DFT results

monoclinic B₄NP₂Sb in #6 by PBEsol => formation enthalpy 0.12 eV atom⁻¹
ZrGeO4 in I41/a, -1% biaxial strain in the (001) plane by GLLB-SC => calculated band gap Eg 6.96 eV
InAlPSb in P-4m2 by mBEEF => calculated minimum vertical band gap 0.810 eV
monoclinic MoS₂Se₂Sn in #6, at p = 8 GPa by BEEF-vdW => DOS within ~0.2 eV of EF 0.487 states/eV per atom
AuIn in Pnma, +1.2% uniaxial strain along [100] by PBEsol => DOS within ~0.2 eV of EF 0.287 states/eV per atom, energy difference ΔE with respect to the unstrained lattice 0.600 meV atom⁻¹, σ_uniaxial (tensile > 0) 0.735 GPa
orthorhombic Co₃Fe₃Ga₃HfTi₂ in #44 by BEEF-vdW (remark: doubtful: it includes the strain energy of another functional's geometry) => formation enthalpy -0.42 eV atom⁻¹
orthorhombic lanthanum palladium platinum nitride La₄PdPtN₄ in #65 by HSE06 (remark: doubtful: it includes the strain energy of another functional's geometry) => formation enthalpy -1.37 eV atom⁻¹
monoclinic strontium tungsten titanium oxide Sr₂WTiO₆ in #12, under uniaxial strain of -0.8% in the [100] direction by PBEsol => longest O–neighbour distance in the first coordination sphere 1.971 Å, mean lateral strain ε_lat 0.242 %
hexagonal hafnium iron arsenide HfFeAs in #189 by PBEsol (remark: not the ground state) => B0 171 GPa
monoclinic niobium nickel antimonide Nb₂NiSb in #11 by PET-OMat-S (machine-learned potential) (remark: without LO-TO splitting) => highest Γ-point phonon frequency 260 1/cm
monoclinic indium niobium vanadium oxide In₂NbVO₈ in #3 by CHGNet 0.3.0 (machine-learned potential) => lowest q = 0 optical phonon frequency ν_opt (minus sign if imaginary) 93.23 1/cm
HfGeO4 in Cmmm, -3.6% biaxial strain in the (100) plane by MACE-MPA-0 (machine-learned potential) => energy difference ΔE with respect to the unstrained lattice 46.19 meV atom⁻¹, average in-plane normal stress (+ tensile, − compressive) -19.72 GPa
orthorhombic Bi₂O₆Te in #64, at p = 6 GPa by PBEsol => orientationally averaged effective hole mass (harmonic average) 3.669 m_e, optical transition energy (median) 6.691 eV
rhombohedral lead magnesium selenide Pb₃MgSe₄ in #166 by r2SCAN => electron band mass 0.25 m_e
Sc6Si2BC in C2/m by PET-OMat-S (machine-learned potential) => lowest q = 0 optical phonon frequency ν_opt (minus sign if imaginary) 130.7 1/cm
cubic CoIr₃Mn₄Rh₄Si₄ in #215 by r2SCAN => DOS within ~0.4 eV of EF 0.239 states/eV per atom, DOS spin polarization near EF 80.49 %, largest on-site spin moment 3.778 μB
hexagonal SrMgGa₄ intermetallic in #187 by rSCAN (remark: doubtful: it includes the strain energy of another functional's geometry) => formation enthalpy -0.37 eV atom⁻¹
InSbSe3 in P3m1 by r²SCAN+D3(BJ) (remark: doubtful) => electron band mass 0.29 m_e
monoclinic MnAu₃Ga intermetallic in #11 by r2SCAN => avg. NN distance at the Ga site (12 neighbors) 2.878 Å
tetragonal CdK₂S₄Si in #121 by LC-ωPBE => calculated minimum vertical band gap 8.423 eV
orthorhombic Cd₃Se₄TeZn₂ in #44 by PBE0-1/3 => calculated band gap Eg 2.43 eV
TiCoCu in I4mm by PBEsol => volume per atom 12.3 Å3/atom
monoclinic In₄N₃P in #8 by HSE06 => calculated band gap Eg 0.00 eV
Ta2MoO8 in Cmm2, +1.6% biaxial strain in the (100) plane by PBEsol (remark: doubtful) => electron band mass 5.04 m_e
monoclinic AsS₂Sb₂ in #12, (001) biaxial strain, ε = +2.25% by HSE06+D3 => longest S–neighbour distance in the first coordination sphere 2.708 Å, ε⊥ (normal to the (001) plane) -1.407 %
CO2 in Cc by DD-PBE0 => calculated band gap Eg 11.06 eV
orthorhombic Cd₂Se₃Sn₅Te₄ in #44 by PET-OMAD-S (machine-learned potential) (remark: without LO-TO splitting) => highest Γ-point phonon frequency 137 1/cm
cubic BSe in #216 by rev-vdW-DF2 => formation enthalpy 0.92 eV atom⁻¹
cubic VPt intermetallic in #221, in the TiPt lattice by r2SCAN (remark: doubtful: two programs disagree under PBEsol) => reflectivity at 589 nm 64.29 %, refractive index at 589 nm 1.534, refractive index at 193 nm 1.434, imaginary part of the refractive index at 193 nm 2.224
monoclinic As₃Ge₂Hg₂P in #5, (001) biaxial strain, ε = -0.5% by PBEsol => volume per atom 24.3 Å3/atom
orthorhombic Hg₃PbS₂Se₂ in #42 by HSE06 => lattice parameter a 8.612 Å, cell length b 9.081 Å, lattice constant c 12.25 Å, mass per unit volume 7.149 g/cm^3, nearest-neighbor distance averaged over all atoms 2.636 Å
orthorhombic uranium tungsten boride UWB₄ in #65, (001) in-plane biaxial strain of +3%, no out-of-plane cell relaxation by BLYP (remark: doubtful) => magnetic moment 0.20 μ_B/atom